Calculated properties

According to RPA@r²SCAN, PtRh3Al4 (space group Im-3m) has a formation energy per atom of -1.0 eV atom⁻¹.
According to PET-OMat-S (machine-learned potential), LaPt2SnP (space group P4/nmm) has a formation energy per atom of -1.0 eV atom⁻¹.
At the RPA@r²SCAN level, Mg2NiPdO6 (space group R3) shows a formation energy per atom of -1.6 eV atom⁻¹.
According to MACE-MPA-0 (machine-learned potential), L10 PtV has a formation energy per atom of -0.6 eV atom⁻¹.
At the DFT-LDA level, HgCd$_5$S$_3$Te$_2$Se (space group Cm, No. 8) (remark: doubtful: it includes the strain energy of another functional's geometry) shows a formation energy per atom of -0.4 eV atom⁻¹.
At the GGA-PBEsol level, FeCoNi3 (space group R3m) shows a formation energy per atom of 0.0 eV atom⁻¹.
At the HSE level, SnNiSb (space group R$\bar{3}$m, No. 166) (remark: doubtful: it includes the strain energy of another functional's geometry) shows a formation energy per atom of -0.1 eV atom⁻¹.
According to DFT-LDA, CaN$_6$ (space group Fddd, No. 70) (remark: doubtful: it includes the strain energy of another functional's geometry) has a formation energy per atom of -0.5 eV atom⁻¹. In the lab, it shows a formation enthalpy of 3.5 kcal/mol (298 K).
According to GGA-PBEsol, BaSrO2 (space group P-6m2) has a formation energy per atom of -2.7 eV atom⁻¹.
According to GGA-PBEsol, SnIrHf (space group Pnma, No. 62) has a formation energy per atom of -0.6 eV atom⁻¹.
According to PET-OMat-S (machine-learned potential), AlSiCN (space group P3m1, No. 156) has a formation energy per atom of -0.8 eV atom⁻¹.
At the GGA-PBEsol level, OsAl2B2 (space group P4/mbm) shows a formation energy per atom of -0.3 eV atom⁻¹.
At the PET-MAD-S 1.6 (machine-learned potential) level, Cu$_2$RbFrTe$_2$ (space group Cm, No. 8) shows a formation energy per atom of -0.7 eV atom⁻¹.
According to HSE, GaCoRuV (space group P4mm, No. 99) (remark: doubtful: it includes the strain energy of another functional's geometry) has a formation energy per atom of -0.4 eV atom⁻¹.
According to PBEsol+D3(BJ), SbSeCl (space group C2/m, No. 12) (remark: doubtful: it includes the strain energy of another functional's geometry) has a formation energy per atom of -0.6 eV atom⁻¹.
According to r²SCAN+D3(BJ), γ-H4NBr (space group P4/nmm) has a formation energy per atom of -0.7 eV atom⁻¹. In the lab, H4NBr (solid, Pm-3m) shows a formation enthalpy of -64.57 kcal/mol (298 K).
According to BLYP, ZnCoY$_2$ (space group P4/mmm, No. 123) (remark: doubtful: it includes the strain energy of another functional's geometry) has a formation energy per atom of -0.3 eV atom⁻¹.
According to GGA-PBEsol, In$_4$Au$_4$Ca$_2$SrBa (space group C2/m, No. 12) has a formation energy per atom of -0.6 eV atom⁻¹.
According to PET-MAD-S 1.6 (machine-learned potential), Ta$_2$TiSi$_5$Ge (space group C2, No. 5) has a formation energy per atom of -0.4 eV atom⁻¹.
According to SevenNet-0 (machine-learned potential), Bi$_2$Ag$_2$Ba (space group P4/nmm, No. 129) has a formation energy per atom of -0.4 eV atom⁻¹.
According to r²SCAN, ordered Sn$_{1.5}$Si$_{5.5}$C (space group P3m1, No. 156) has a formation energy per atom of 0.4 eV atom⁻¹.
According to r²SCAN+D3(BJ), TiBrClI (space group P2$_1$/m, No. 11) (remark: doubtful: it includes the strain energy of another functional's geometry) has a formation energy per atom of -1.6 eV atom⁻¹.
At the HSE level, ZnTa2O6 (space group P42/mnm) shows a formation energy per atom of -2.6 eV atom⁻¹.
At the r²SCAN+D3(BJ) level, a 2D sheet of Li$_2$TeCl$_6$ (space group P$\bar{3}$1m, No. 162) (1L nanosheet) shows a formation energy per atom of -1.3 eV atom⁻¹.